Calculations on C<sub>4</sub>H<sub>14</sub>Br<sub>2</sub>CoN<sub>2</sub>O<sub>6</sub> (P2<sub>1</sub>/c, #14) with r2SCAN yield a total magnetic moment per atom of 0.10 μB/atom.

With r2SCAN, we obtain for Au3 Co1 In3 Pd2 (P-62m, #189) (under 5 GPa pressure) a total magnetic moment per atom of 0.19 μB/atom.

Calculations on Fe1 Hf2 Ir3 (Cmmm, #65) (uniaxially strained by +1.5% along [001]) with PBEsol+SOC yield a total magnetic moment per atom of 0.31 μB/atom.

Calculations on Co2 Pu1 (Fd-3m, #227) with v2-sregTM (remark: doubtful) yield a total magnetic moment per atom of 1.06 μB/atom.

With LDA, we obtain for Bi2 K1 O6 Ru1 (R3, #146) (biaxially strained by -3.6% in the (0001) plane) a total magnetic moment per atom of 0.05 μB/atom.

With r2SCAN, we obtain for Co6 Sb1 Si1 (P4/mmm, #123) (uniaxially strained by -2.25% along [001]) a total magnetic moment per atom of 0.73 μB/atom.

Calculations on B1 Pt4 U1 (P6/mmm, #191) (biaxially strained by +1% in the (11-20) plane) with LDA yield a total magnetic moment per atom of 0.34 μB/atom.

Calculations on Cd5 Sc4 Ti1 (P4/mmm, #123) (ε<sub>biax</sub> = +1% in the (110) plane, all other strains zero) with HSE06 yield a total magnetic moment per atom of 0.14 μB/atom.